Within RPBE, an isolated sheet of HfSnS4 is found to have an electron affinity of 6.10 eV.
Ga2Al4PAs5 [P3m1] was studied in SCAN (remark: doubtful: it includes the strain energy of another functional's geometry), where its formation energy equals -0.54 eV/atom.
Co2Ni3Si10 [I4/mmm] (ε_biax = -1.5% in the (001) plane) was studied in GGA-PBEsol, where its density of states within about 0.4 eV of the Fermi level equals 0.173 states/eV per atom, its energy relative to the unstrained cell equals 4.189 meV/atom and its mean in-plane stress, positive in tension equals -3.615 GPa.
Within MACE-MPA-0 (machine-learned potential), Fe2MnNi [P3m1] is found to have a shear modulus (Hill average) of 72.96 GPa, a Young's modulus (Hill average) of 186.8 GPa, an elastic constant C11 of 259.2 GPa, an elastic constant C12 of 122.2 GPa, an elastic constant C13 of 48.08 GPa and an elastic constant C33 of 318.4 GPa.
Within r²SCAN, Ga4Te3Se [P3m1] is found to have a hole mass (harmonic mean over directions) of 0.254 m_e.
Within DFT-LDA, bcc Fe is found to have a density of states within about 0.2 eV of the Fermi level of 0.948 states/eV per atom, a mean Fermi velocity of 4.292 10⁵ m/s, a spin polarisation near the Fermi level of 39.54 %, a shear modulus (Hill average) of 116.5 GPa, a Young's modulus (Hill average) of 303.8 GPa and an elastic constant C11 of 360.9 GPa. When it is measured, the shear modulus is 81.6 GPa (293 K, soft), the Young's modulus is 200 GPa (α) and the C11 is 237 GPa (α, single crystal).
gamma-Ag3SI was studied in HSE06@PBE, where its calculated smallest direct gap equals 1.719 eV. Experimentally, Ag3SI (α, Im-3m) has an optical gap of 1.47 eV (298 K, quenched, photoacoustic spectroscopy).
Within GGA-PBEsol, Ti2Fe4SnC [P4/mmm] (at 8 GPa) is found to have a change in volume of -3.167 %.